{"compound": "Ag1 Al1 Hg1", "space_group": "P-3m1", "system": "(0001) slab, slab: large", "method": "RPBE", "remark": "relaxed again to a volume 9% larger than its try's", "RPBE adsorption energy of O [eV]": 2.86}